elementary step BHN(C(CH3)(NCH(CH3)2))(CH(CH3)2)* → BN(C(CH3)(NCH(CH3)2))(CH(CH3)2)* + H* over Co(0001) | rev-vdW-DF2 | dTS(B-H), breaking bond: 1.94 Å | modulus of the imaginary harmonic frequency of the transition structure on a rigid slab: 632 cm^-1 | transition-state net Bader charge of the adsorbate: -0.52 e | zero-point energy contribution to the forward activation barrier: -0.11 eV
the gas-phase dissociation WF4Cl2⁻ → WF3Cl2 + F⁻ | ωB97M-V//ωB97X-D3(BJ) (remark: not checked against measurements) | reaction energy for dissociation at 0 K: 4.74 eV
wurtzite ZnO, nearest-neighbor Cu_Zn–H_i pair, in its lowest form at each charge | HSE06 hybrid DFT (remark: not checked against measurements) | relaxation volume of the defect with charge +1, electron chemical potential at the VBM: 8.1 Å³ | relaxation volume in charge state +1 with the Fermi level at the conduction band minimum: 10.7 Å³ | sensitivity of the defect formation energy to biaxial tensile strain in the (001) plane, charge state +1, electron chemical potential at the VBM: -152 meV/% | dE_f/dε for uniaxial stress ∥ [100] (ε > 0 in tension, q = +1, EF = E_VBM, min. over orientations): -44 meV/% | strain coefficient of the formation energy (tension positive) for uniaxial loading along [100] with free lateral relaxation, most positive over orientations, charge +1, Fermi level at EV: -41 meV/%
*CHOH → *COH + *H on the N/Ti-terminated TiN(100) facet | optB88-vdW//rev-vdW-DF2 (remark: not checked against measurements) | reaction energy for separately adsorbed reactants and products: 1.02 eV